| Formula | Symmetry | Case | Functional | Remark | Computed band-gap energy [eV] |
|---|---|---|---|---|---|
| CuNb2BS2 | R3m | no spin | GGA-PBE | - | 0.00 |
| Na2SiO3 | Cmc21 | - | HSE | - | 5.75 |
| MnK2O4 | C2/m | - | r²SCAN+U | - | 0.47 |
| Er2Ba3O6 | C2/m | - | HSE | 4f levels left out | 3.98 |
| AlYF6 | Fm-3m | - | HSE | - | 9.56 |
| CuKF4 | I4/mcm | - | HSE | - | 4.17 |
| AlScLa2O6 | R-3 | - | HSE | - | 6.14 |
| CaNaP | Pnma | - | HSE | - | 2.34 |